formula  system  method  remark  −log Ka at 25 °C
dissociation of [Co(C₃H₄N₂)(H₂O)₅]³⁺ into [Co(C₃H₃N₂)(H₂O)₅]²⁺ and H⁺ in water  ligand, in any protonation state: imidazole  r2SCAN-D4/SMD//B3LYP-D4 with no outer waters and a literature proton hydration energy  the same calculation in ωB97M-V/SMD missed its lab check; the method's mean absolute error on like measurements is 4.0 log units; a ligand is largely a radical, so the oxidation state is only formal; a species may have a lower form  -4.6